First-principles data

| Crystal | System | Functional | Remark | Vibrational frequency in the harmonic approximation [cm^-1] | Anharmonic frequency (Morse estimate) [cm^-1] | Harmonic band position after H → D exchange [cm^-1] |
|---|---|---|---|---|---|---|
| α-cristobalite SiO2(101) with 4.9 single silanols per nm² | band of the O-H stretch of OH bonded to two Hf (one mode per cell) at the reacting site after the step Hf-O-H* + HfCl4 → Hf-O-HfCl3* + HCl (earlier: HfCl4 binds at O-H and loses Cl as HCl, then H2O replaces the grafted group's Cl with OH, releasing HCl (three times)), 1.6 nm² cell | r2SCAN+rVV10 | such values missed their lab check in r2SCAN+rVV10; the product may have lower forms | 3797 | 3609 | 2765 |